GaPdNiSr (R3m, no. 160) was studied in r2SCAN, where its size of the Ni NMR quadrupolar coupling C_Q equals 10.6 MHz, its highest NQR transition frequency for Ni equals 5.31 MHz, its V_zz(Pd) equals 9.16 ×10²¹ V/m², its (V_xx − V_yy)/V_zz at the Pd site equals 0.00, its size of the Pd NMR quadrupolar coupling C_Q equals 146 MHz and its highest NQR transition frequency for Pd equals 43.9 MHz.
Within r2SCAN, Ti2Pd (Cmcm) is found to have a bulk resistivity times mean free path along the axis where the product is largest of 36.1 ×10⁻¹⁶ Ω m².
IrRu6V5 (Immm, no. 71) was studied in r2SCAN, where its V 3d partial density of states at the Fermi level per eV per V atom equals 0.85, its Ru 4d partial density of states at the Fermi level per eV per Ru atom equals 0.50 and its Ir 5d partial density of states at the Fermi level per eV per Ir atom equals 0.80.
Within r2SCAN + SOC, CaBa2As2 (P21/c, no. 14) is found to have an E_g (r2SCAN+SOC) of 1.77 eV.
Within r2SCAN, IrMgYb2O6 (R-3, no. 148) is found to have an Ir–O nearest-neighbor distance of 1.98 Å, a Mg–O nearest-neighbor distance of 2.06 Å and an Yb–O nearest-neighbor distance of 2.21 Å.
Ta2Nb2Rh (I4/mmm) was studied in r2SCAN, where its volume-normalized absorption cross section of a small nanosphere in water (400–700 nm) equals 14 μm²/μm³ and its volume-normalized absorption cross section of a small nanosphere in water (700–1350 nm) equals 2.6 μm²/μm³.
Bi4PtRhBa2 (Amm2, no. 38) was studied in r2SCAN+rVV10, where its Ba 5d partial density of states at the Fermi level per eV per Ba atom equals 0.29, its Rh 4d partial density of states at the Fermi level per eV per Rh atom equals 0.59, its Pt 5d partial density of states at the Fermi level per eV per Pt atom equals 0.27, its Bi 6s partial density of states at the Fermi level per eV per Bi atom equals 0.035 and its Bi 6p partial density of states at the Fermi level per eV per Bi atom equals 0.40.
Within r2SCAN, ZnPt2La7 (P4/mbm, no. 127) is found to have a Zn 3d orbital occupancy per atom of 9.9 and a centre of gravity of the occupied Zn 3d states with respect to the Fermi energy of -7.10 eV.
ZnKRbH4 (Cmcm, no. 63) was studied in r2SCAN, where its H 1s orbital occupancy per atom equals 1.6 and its H 1s-band center vs. VBM (occupied states) equals -1.54 eV.
Within r2SCAN, RhAgZn2 (P4/mmm) is found to have a plasma frequency of 6.63 eV, a Fermi-surface rms average of v_F of 9.78 ×10⁵ m/s, a resistivity–mean free path product (ρλ) of 11.2 ×10⁻¹⁶ Ω m², an ω_p,min of 6.18 eV, a highest plasma frequency ω_p in any direction of 7.45 eV and a product of bulk resistivity and mean free path (ρ_0λ) along the optimal axis of 8.74 ×10⁻¹⁶ Ω m².
C2H4N4O (P21/c, no. 14) was studied in r2SCAN+rVV10, where its CBM effective mass equals 7.20 mₑ.
Within r2SCAN, FeSc6 (Pnma, no. 62) is found to have a Sc 3d orbital occupancy per atom of 1.9, a centre of gravity of the occupied Sc 3d states with respect to the Fermi energy of -1.23 eV, a Fe 3d orbital occupancy per atom of 7.1 and a centre of gravity of the occupied Fe 3d states with respect to the Fermi energy of -1.73 eV.